Simulation summary

| Crystal | Space group | System | Theory | Remark | Surface energy per unit area [J/m^2] |
|---|---|---|---|---|---|
| CuNb2O6 | P-1 | (100) surface plane, 7.3 Å film | DFT-r2SCAN | not the ground state | 0.75 |
| LaCuGe2 | Cmcm | (001) surface plane, 8.4 Å film | DFT-PBEsol | - | 1.09 |
| TiNb4Mo5 | P4/mmm | (110) surface plane, 6.8 Å film | DFT-PBEsol | - | 2.81 |
| AgPSe | Pnma | (100) surface plane, 12.3 Å film | r2SCAN+SOC | - | 0.22 |